DFT results

Task: estimate the a learned potential (on structures that it relaxed and DFT didn't) result for HfNiBi [Pmma, No. 51] (ion: Bi, by: vacancy, directions: 1).
Answer: diffusion barrier of bismuth vacancies along the easiest route, computed with a machine-learning force field (MLFF) 0.06 eV